Computed values

Q: What does r²SCAN give for a neutral Ge vacancy in La2AlGe2 [P4/mbm] (30-atom cell)?
A: The mean radial shift ⟨Δr⟩ of the defect's first neighbours (negative if inward) is -0.009 angstrom and the maximum change in position of a host atom is 0.146 angstrom.

Q: What does r²SCAN+D3(BJ) give for a neutral selenium monovacancy in PtSSe [P-3m1] (24-atom supercell)?
A: The mean radial shift ⟨Δr⟩ of the defect's first neighbours (negative if inward) is 0.002 angstrom and the maximum change in position of a host atom is 0.042 angstrom.

Q: What does r²SCAN give for a neutral Y-on-Sc antisite in YSc4 [C2/m] (30-atom cell)?
A: The mean radial shift ⟨Δr⟩ of the defect's first neighbours (negative if inward) is 0.038 angstrom and the maximum change in position of a host atom is 0.059 angstrom.

Task: estimate the r²SCAN result for a neutral Ga-on-As antisite (site 1 of 3) in Ga5Al3P5As3 [Pm] (32-atom cell).
Answer: mean radial shift ⟨Δr⟩ of the defect's first neighbours (negative if inward) 0.029 angstrom and maximum change in position of a host atom 0.093 angstrom

Q: What does PBEsol give for a neutral iron-on-germanium antisite in Fe6BGe2 [P-62m] (27-atom supercell)?
A: The mean radial shift ⟨Δr⟩ of the defect's first neighbours (negative if inward) is 0.006 angstrom and the maximum change in position of a host atom is 0.199 angstrom.

Task: estimate the r²SCAN result for a neutral iron monovacancy (site 3 of 3) in Ti4Fe3Pd [P4/mmm] (32-atom supercell) (remark: doubtful).
Answer: mean radial shift ⟨Δr⟩ of the defect's first neighbours (negative if inward) -0.037 angstrom and maximum change in position of a host atom 0.038 angstrom

Task: estimate the r²SCAN result for a neutral copper monovacancy (site 2 of 3) in Pt2NiCu5 [Pbam] (32-atom supercell).
Answer: mean radial shift ⟨Δr⟩ of the defect's first neighbours (negative if inward) -0.025 angstrom and maximum change in position of a host atom 0.080 angstrom

Q: What does r²SCAN give for a neutral Zr vacancy in ZrRhAs [P31m] (27-atom cell)?
A: The mean radial shift ⟨Δr⟩ of the defect's first neighbours (negative if inward) is 0.001 angstrom and the maximum change in position of a host atom is 0.494 angstrom.

Q: What does HSE06 give for a neutral O vacancy in layered antiperovskite Li7O2Br3 [I4/mmm] (24-atom cell)?
A: The mean radial shift ⟨Δr⟩ of the defect's first neighbours (negative if inward) is 0.118 angstrom and the maximum change in position of a host atom is 0.249 angstrom.

Task: estimate the r²SCAN result for a neutral C vacancy (site 2 of 2) in Zr8In2C3N3 [P-3m1] (48-atom cell).
Answer: mean radial shift ⟨Δr⟩ of the defect's first neighbours (negative if inward) 0.071 angstrom and maximum change in position of a host atom 0.086 angstrom

Task: estimate the r²SCAN result for a neutral Ag vacancy in BaAgGa6 [P4/mmm] (32-atom cell).
Answer: mean radial shift ⟨Δr⟩ of the defect's first neighbours (negative if inward) -0.212 angstrom and maximum change in position of a host atom 0.216 angstrom

Task: estimate the r²SCAN result for a neutral Ga-on-Zr antisite (site 1 of 2) in Zr6GaAl [P-6m2] (48-atom cell).
Answer: mean radial shift ⟨Δr⟩ of the defect's first neighbours (negative if inward) -0.043 angstrom and maximum change in position of a host atom 0.189 angstrom

Q: What does PBEsol give for a neutral arsenic-on-indium antisite (next to 3 As and 1 P) in InAl2PAs2 [P3m1] (48-atom supercell)?
A: The mean radial shift ⟨Δr⟩ of the defect's first neighbours (negative if inward) is 0.014 angstrom and the maximum change in position of a host atom is 0.132 angstrom.

Task: estimate the r²SCAN result for a neutral scandium-on-palladium antisite (13-fold site) in ScPd6Sn2 [P-62m] (27-atom supercell).
Answer: mean radial shift ⟨Δr⟩ of the defect's first neighbours (negative if inward) 0.015 angstrom and maximum change in position of a host atom 0.285 angstrom

Task: estimate the r²SCAN result for a neutral yttrium monovacancy in YAuO2 [P6_3/mmc] (32-atom supercell).
Answer: mean radial shift ⟨Δr⟩ of the defect's first neighbours (negative if inward) 0.259 angstrom and maximum change in position of a host atom 0.259 angstrom

Task: estimate the r²SCAN result for a neutral titanium-on-zirconium antisite (site 1 of 2) in Zr4TiC5 [R-3m] (30-atom supercell).
Answer: mean radial shift ⟨Δr⟩ of the defect's first neighbours (negative if inward) -0.058 angstrom and maximum change in position of a host atom 0.064 angstrom

Task: estimate the r²SCAN result for a neutral titanium monovacancy (8-fold site) in Ti2Te3 [R-3] (30-atom supercell).
Answer: mean radial shift ⟨Δr⟩ of the defect's first neighbours (negative if inward) 0.025 angstrom and maximum change in position of a host atom 0.112 angstrom

Task: estimate the r²SCAN result for a neutral Zr vacancy (site 3 of 4) in ScZr9In2 [P4/mmm] (24-atom cell).
Answer: mean radial shift ⟨Δr⟩ of the defect's first neighbours (negative if inward) -0.023 angstrom and maximum change in position of a host atom 0.099 angstrom

Task: estimate the PBEsol result for a neutral cerium monovacancy in CeNiAs [P-6m2] (24-atom supercell).
Answer: mean radial shift ⟨Δr⟩ of the defect's first neighbours (negative if inward) -0.003 angstrom and maximum change in position of a host atom 0.053 angstrom

Q: What does r²SCAN give for a neutral Al-on-Ni antisite (13-fold site) in RuPtNi2Al2 [P4mm] (24-atom cell)?
A: The mean radial shift ⟨Δr⟩ of the defect's first neighbours (negative if inward) is 0.030 angstrom and the maximum change in position of a host atom is 0.110 angstrom.

Task: estimate the r²SCAN result for a neutral indium-on-titanium antisite in TiPdIn [P6_3/mmc] (36-atom supercell).
Answer: mean radial shift ⟨Δr⟩ of the defect's first neighbours (negative if inward) 0.046 angstrom and maximum change in position of a host atom 0.225 angstrom

Q: What does r²SCAN give for a neutral zinc-on-nickel antisite in YNi4Zn8 [C2/m] (26-atom supercell)?
A: The mean radial shift ⟨Δr⟩ of the defect's first neighbours (negative if inward) is 0.048 angstrom and the maximum change in position of a host atom is 0.092 angstrom.

Task: estimate the r²SCAN result for a neutral oxygen monovacancy in LaY2InO [P4/mmm] (30-atom supercell).
Answer: mean radial shift ⟨Δr⟩ of the defect's first neighbours (negative if inward) 0.003 angstrom and maximum change in position of a host atom 0.105 angstrom

Task: estimate the r²SCAN result for a neutral Cu vacancy in Au5Cu [P-62m] (36-atom cell).
Answer: mean radial shift ⟨Δr⟩ of the defect's first neighbours (negative if inward) -0.003 angstrom and maximum change in position of a host atom 0.020 angstrom